PtPdFe2 in I-4m2, No. 119 by r²SCAN => V/N 13.9 Å³ per atom
stannite SnCdCu2S4 in I-42m, No. 121 by r²SCAN => V/N 21.2 Å³ per atom
ordered Ba0.5Sr0.5PtGe3 in Amm2, No. 38, -1.5% uniaxial strain along [001] by r²SCAN => V/N 21.0 Å³ per atom
ZrCs2Br6 in P-3m1, No. 164 by PET-OMAD-S (machine-learned potential) => V/N 34.5 Å³ per atom
Al2NiLa in Cmcm, No. 63 by HSE => V/N 19.8 Å³ per atom
Ga2Zn2Pt2Sc in R-3m, No. 166 by PET-MAD-S 1.6 (machine-learned potential) => V/N 16.3 Å³ per atom
ordered In0.6Al0.4Sb in I-4m2, No. 119 by r2SCAN+D3(BJ)-ATM => V/N 32.4 Å³ per atom
LiIrTe2 in P-3m1 by GGA-PBEsol => V/N 21.1 Å³ per atom
HgPb5Te6 in C2/m, No. 12 by PET-MAD-S 1.6 (machine-learned potential) => V/N 34.1 Å³ per atom
AgPd3Ta2 in P4mm, No. 99 by r²SCAN => V/N 16.1 Å³ per atom
Au2ScYMg in I-4m2, No. 119 by HSE => V/N 22.4 Å³ per atom
La4Pt4MgCd in C2/m by SG4 => V/N 23.1 Å³ per atom